Simulation summary

r²SCAN+D3(BJ)-ATM run on monoclinic Mo5Ti3 (space group C2/m, No. 12) finished: density of states N(E) averaged over approximately EF ± 0.2 eV = 1.004 states/eV per atom
GGA-PBEsol run on tetragonal Cu2GdSi2 (space group I4/mmm, No. 139), (100) face, t_film = 4.0 Å (remark: doubtful) finished: density of states N(E) averaged over approximately EF ± 0.2 eV = 0.491 states/eV per atom
HSE run on CsCl-type AuSc finished: density of states N(E) averaged over approximately EF ± 0.2 eV = 0.480 states/eV per atom, mean magnitude of the group velocity on the Fermi surface = 8.045 10⁵ m/s
DFT-LDA run on hexagonal V4GeSiN2 (space group P-6m2, No. 187) finished: density of states N(E) averaged over approximately EF ± 0.2 eV = 0.840 states/eV per atom
HSE run on tetragonal Pt2NbMg (space group P4/mmm, No. 123), (110) face, t_film = 6.1 Å finished: density of states N(E) averaged over approximately EF ± 0.2 eV = 0.454 states/eV per atom
WC run on Sc2SiSe (space group Cmcm), (110) surface, 7.6 Å film finished: density of states N(E) averaged over approximately EF ± 0.2 eV = 0.793 states/eV per atom
r²SCAN run on monoclinic W8Nb2Ta (space group C2/m, No. 12), (110) face, t_film = 9.3 Å finished: density of states N(E) averaged over approximately EF ± 0.2 eV = 0.786 states/eV per atom
N12 run on orthorhombic BiRh6Mg5 (space group Cmmm, No. 65), (010) face, t_film = 6.6 Å finished: density of states N(E) averaged over approximately EF ± 0.2 eV = 0.666 states/eV per atom